crystal	case	functional	remark	result
reactant complex of the gas-phase abstraction Cu(iPr-amd) + Cl → Cu(CH3CH(CH2)NC(CH3)NCH(CH3)CH3) + HCl	doublet; iPr-amd: N,N'-diisopropylacetamidinate	r2SCAN-D4//ωB97X-D3(BJ)	not checked against measurements	enthalpy at 298 K with respect to the infinitely separated reactants -378.1 kJ/mol
amorphous multicomponent oxide with In, Ga and Zn cations in a mole ratio of 1:3:2	O atom (bonded to 2 Ga and 1 Zn at 1.85 to 2.01 Å), sample 2, generated by quenching, no defect introduced	r2SCAN	such values missed their lab check; a learned potential made the glass	oxygen-17 quadrupolar coupling C_Q 4.31 MHz; asymmetry parameter of the nuclear quadrupole interaction 0.60
GaEt3 adsorbed on bare NiSi(010), in the setting Pnma, whose b is the shortest axis	coverage 0.89 per nm², intact	r2SCAN+rVV10	partly dissociated, with a bond stretched by over 18%; the thin slab distorts; the surface is metastable, as it has a lower form; at best metastable, as a reacted form is lower in r2SCAN+rVV10	sum of the net atomic Bader charges over the adsorbate -0.09 e; work function shift upon adsorption -0.47 eV
layer-ordered wurtzite GaN with Sc on 33.3% of cation sites, all in every second (0001) cation layer	Ga32Sc16N48 cell relaxed to zero stress, spatially uniform P reversal passing through the layered hexagonal configuration	LDA	not checked against measurements	barrier height for polarization switching 197.8 meV per formula unit; energy offset of the reversed-polarization state from the starting state, without dopant migration 0.2 meV per formula unit